GFN1-xTB (tight binding) run on Ga4SbP3 (space group P63mc) finished: shear modulus (Hill average) = 33.72 GPa, Young's modulus (Hill average) = 86.51 GPa, elastic constant C11 = 114.6 GPa, elastic constant C12 = 47.25 GPa, elastic constant C13 = 34.43 GPa, elastic constant C33 = 136.6 GPa
CHGNet 0.3.0 (machine-learned potential) run on Ba2UNiO6 (space group Fm-3m, #225) finished: shear modulus (Hill average) = 42.35 GPa, Young's modulus (Hill average) = 112.9 GPa, elastic constant C11 = 172.2 GPa, elastic constant C12 = 82.82 GPa, elastic constant C44 = 40.86 GPa, Poisson's ratio (Hill average) = 0.333
SevenNet-0 (machine-learned potential) run on Ti5Fe4Rh (space group P4/mmm) finished: shear modulus (Hill average) = 20.88 GPa, Young's modulus (Hill average) = 60.31 GPa, elastic constant C11 = 251.8 GPa, elastic constant C12 = 139.8 GPa, elastic constant C13 = 148.5 GPa, elastic constant C33 = 244.1 GPa
PET-OMat-S (machine-learned potential) run on SrCaNI (space group R-3m, #166) finished: shear modulus (Hill average) = 26.84 GPa, Young's modulus (Hill average) = 67.21 GPa, elastic constant C11 = 90.22 GPa, elastic constant C12 = 32.27 GPa, elastic constant C13 = 19.87 GPa, elastic constant C33 = 83.60 GPa
PET-OMAD-S (machine-learned potential) run on Nb2MoWSe10 (space group P-4m2) finished: shear modulus (Hill average) = 16.28 GPa, Young's modulus (Hill average) = 43.49 GPa, elastic constant C11 = 73.53 GPa, elastic constant C12 = 30.96 GPa, elastic constant C13 = 29.62 GPa, elastic constant C33 = 69.60 GPa
DFT (r2SCAN) run on CdMg5Te6 (space group P3m1, #156) finished: shear modulus (Hill average) = 13.86 GPa, Young's modulus (Hill average) = 37.12 GPa, elastic constant C11 = 60.83 GPa, elastic constant C12 = 29.26 GPa, elastic constant C13 = 25.32 GPa
CHGNet 0.3.0 (machine-learned potential) run on Gd2WO6 (space group I-42m, #121) finished: shear modulus (Hill average) = 15.90 GPa, Young's modulus (Hill average) = 45.48 GPa, elastic constant C11 = 134.3 GPa, elastic constant C12 = 100.7 GPa, elastic constant C13 = 86.97 GPa, elastic constant C33 = 165.5 GPa
PET-OMat-S (machine-learned potential) run on TiV2Cu (space group P4mm, #99) finished: shear modulus (Hill average) = 40.83 GPa, Young's modulus (Hill average) = 111.3 GPa, elastic constant C11 = 194.4 GPa, elastic constant C12 = 121.7 GPa, elastic constant C13 = 108.7 GPa, elastic constant C33 = 166.0 GPa
DFT (r2SCAN) run on RbLiTeBr4Cl2 (space group C2) finished: shear modulus (Hill average) = 4.93 GPa, Young's modulus (Hill average) = 13.08 GPa, Poisson's ratio (Hill average) = 0.326, longitudinal speed of sound in a polycrystal = 2.415 km/s, transverse speed of sound in a polycrystal = 1.227 km/s
PET-MAD-S 1.6 (machine-learned potential) run on Hf3TiBi2As2 (space group P-6m2, #187) finished: shear modulus (Hill average) = 57.47 GPa, Young's modulus (Hill average) = 145.8 GPa, highest zone-centre vibration of the computed cell = 274.8 cm⁻¹, energy relative to the P3m1 order = -0.504 meV/atom, Poisson's ratio (Hill average) = 0.269, longitudinal speed of sound in a polycrystal = 4.064 km/s
PET-OMAD-S (machine-learned potential) run on Ga2AlAs2Bi (space group P3m1, #156) finished: shear modulus (Hill average) = 25.96 GPa, Young's modulus (Hill average) = 67.03 GPa, elastic constant C11 = 86.29 GPa, elastic constant C12 = 38.53 GPa, elastic constant C13 = 30.61 GPa, elastic constant C33 = 110.2 GPa
PET-OMat-S (machine-learned potential) run on Y2CoNi4Sn3 (space group P-4m2) finished: shear modulus (Hill average) = 13.70 GPa, Young's modulus (Hill average) = 39.32 GPa, elastic constant C11 = 111.3 GPa, elastic constant C12 = 84.44 GPa, elastic constant C13 = 105.9 GPa, elastic constant C33 = 137.4 GPa
PET-OMAD-S (machine-learned potential) run on Mo2Ga2C (space group P63/mmc, #194) finished: shear modulus (Hill average) = 40.55 GPa, Young's modulus (Hill average) = 110.6 GPa, elastic constant C11 = 180.4 GPa, elastic constant C12 = 74.39 GPa, elastic constant C13 = 117.5 GPa, elastic constant C33 = 323.1 GPa
MACE-MPA-0 (machine-learned potential) run on Ni2CuSn4 (space group R-3m, #166) finished: shear modulus (Hill average) = 35.63 GPa, Young's modulus (Hill average) = 93.26 GPa, elastic constant C11 = 124.4 GPa, elastic constant C12 = 59.62 GPa, elastic constant C13 = 57.49 GPa, elastic constant C33 = 133.5 GPa
PET-MAD-S 1.6 (machine-learned potential) run on ScCuGa2 (space group Cmcm, #63) finished: shear modulus (Hill average) = 59.73 GPa, Young's modulus (Hill average) = 148.9 GPa, Poisson's ratio (Hill average) = 0.246, longitudinal speed of sound in a polycrystal = 5.232 km/s, transverse speed of sound in a polycrystal = 3.036 km/s, elastic Debye temperature = 399.0 K
PET-OMat-S (machine-learned potential) run on TlSbSe2 (space group R-3m, #166) finished: shear modulus (Hill average) = 17.95 GPa, Young's modulus (Hill average) = 46.15 GPa, elastic constant C11 = 61.36 GPa, elastic constant C12 = 18.61 GPa, elastic constant C13 = 27.91 GPa, elastic constant C33 = 50.89 GPa
MACE-MPA-0 (machine-learned potential) run on Mo4RuPt2Ni (space group Amm2, #38) finished: shear modulus (Hill average) = 84.10 GPa, Young's modulus (Hill average) = 227.5 GPa, Poisson's ratio (Hill average) = 0.352, longitudinal speed of sound in a polycrystal = 5.281 km/s, transverse speed of sound in a polycrystal = 2.521 km/s, elastic Debye temperature = 345.0 K
MACE-MPA-0 (machine-learned potential) run on In2GaAl2P5 (space group I-4m2, #119) finished: shear modulus (Hill average) = 38.68 GPa, Young's modulus (Hill average) = 100.5 GPa, elastic constant C11 = 144.1 GPa, elastic constant C12 = 41.09 GPa, elastic constant C13 = 66.30 GPa, elastic constant C33 = 112.4 GPa
PET-OMAD-S (machine-learned potential) run on NbZrInAl (space group P4mm, #99) finished: shear modulus (Hill average) = 42.41 GPa, Young's modulus (Hill average) = 113.6 GPa, elastic constant C11 = 196.8 GPa, elastic constant C12 = 57.96 GPa, elastic constant C13 = 97.87 GPa, elastic constant C33 = 157.5 GPa
SevenNet-0 (machine-learned potential) run on Ru5Pt3 (space group C2/m, #12) finished: shear modulus (Hill average) = 41.43 GPa, Young's modulus (Hill average) = 118.7 GPa, Poisson's ratio (Hill average) = 0.432, longitudinal speed of sound in a polycrystal = 4.732 km/s, transverse speed of sound in a polycrystal = 1.637 km/s, elastic Debye temperature = 226.5 K
MACE-MPA-0 (machine-learned potential) run on Co4Ga3Ge (space group R-3m, #166), at the lattice parameters of Co4Ga3Sn finished: shear modulus (Hill average) = 41.54 GPa, Young's modulus (Hill average) = 110.5 GPa, elastic constant C11 = 180.9 GPa, elastic constant C12 = 84.93 GPa, elastic constant C13 = 70.78 GPa, elastic constant C33 = 163.2 GPa
MACE-MPA-0 (machine-learned potential) run on MgAuSb (space group P63mc) finished: shear modulus (Hill average) = 10.17 GPa, Young's modulus (Hill average) = 28.58 GPa, elastic constant C11 = 73.73 GPa, elastic constant C12 = 55.48 GPa, elastic constant C13 = 31.60 GPa, elastic constant C33 = 70.33 GPa
PET-OMat-S (machine-learned potential) run on CsKZn2P2 (space group P-3m1, #164), at the lattice parameters of CsKZn2As2 finished: shear modulus (Hill average) = 19.80 GPa, Young's modulus (Hill average) = 44.92 GPa, elastic constant C11 = 65.30 GPa, elastic constant C12 = 5.69 GPa, elastic constant C13 = 2.81 GPa, elastic constant C33 = 37.82 GPa
rVV10 run on δ-GaSe (space group P63mc, #186) finished: shear modulus (Hill average) = 17.40 GPa, Young's modulus (Hill average) = 44.01 GPa, elastic constant C11 = 85.83 GPa, elastic constant C12 = 23.68 GPa, elastic constant C13 = 11.97 GPa
PET-OMat-S (machine-learned potential) run on HfCuSn (space group P63/mmc, #194) finished: shear modulus (Hill average) = 52.45 GPa, Young's modulus (Hill average) = 135.7 GPa, energy relative to the P63mc structure = 21.53 meV/atom, Poisson's ratio (Hill average) = 0.293, longitudinal speed of sound in a polycrystal = 4.077 km/s, transverse speed of sound in a polycrystal = 2.204 km/s
DFT (PBEsol) run on NaHgPbSb (space group F-43m, #216) finished: shear modulus (Hill average) = 10.11 GPa, Young's modulus (Hill average) = 27.86 GPa, elastic constant C11 = 51.87 GPa, elastic constant C12 = 31.41 GPa, elastic constant C44 = 10.02 GPa, Poisson's ratio (Hill average) = 0.379
MACE-MPA-0+D3(BJ) (machine-learned potential) run on Zn2Ga3AlO8 (space group R-3m, #166) finished: shear modulus (Hill average) = 78.17 GPa, Young's modulus (Hill average) = 204.7 GPa, elastic constant C11 = 303.9 GPa, elastic constant C12 = 130.0 GPa, elastic constant C13 = 106.7 GPa, elastic constant C33 = 312.8 GPa
PET-OMat-S (machine-learned potential) run on Ta3Pd (space group Cmmm, #65), at 8 GPa finished: shear modulus (Hill average) = 68.08 GPa, Young's modulus (Hill average) = 185.4 GPa, Poisson's ratio (Hill average) = 0.362, longitudinal speed of sound in a polycrystal = 4.419 km/s, transverse speed of sound in a polycrystal = 2.055 km/s, elastic Debye temperature = 269.5 K
MACE-MPA-0 (machine-learned potential) run on NiPt5Zn4 (space group P4/mmm, #123) finished: shear modulus (Hill average) = 66.71 GPa, Young's modulus (Hill average) = 178.1 GPa, elastic constant C11 = 292.1 GPa, elastic constant C12 = 102.7 GPa, elastic constant C13 = 151.1 GPa, elastic constant C33 = 222.9 GPa
PET-OMat-S (machine-learned potential) run on Cs2RbVOF5 (space group I4mm, #107) finished: shear modulus (Hill average) = 14.39 GPa, Young's modulus (Hill average) = 37.41 GPa, elastic constant C11 = 50.63 GPa, elastic constant C12 = 27.56 GPa, elastic constant C13 = 16.25 GPa, elastic constant C33 = 59.12 GPa
SOGGA run on Rb2PdH6 (space group Fm-3m, #225) finished: shear modulus (Hill average) = 7.36 GPa, Young's modulus (Hill average) = 19.01 GPa, elastic constant C11 = 24.82 GPa, elastic constant C12 = 10.45 GPa, elastic constant C44 = 7.47 GPa
r2SCAN+D3(BJ) run on AlS2 (space group P-1, #2), at the lattice parameters of GaS2 finished: shear modulus (Hill average) = 16.37 GPa, Young's modulus (Hill average) = 40.20 GPa, Poisson's ratio (Hill average) = 0.228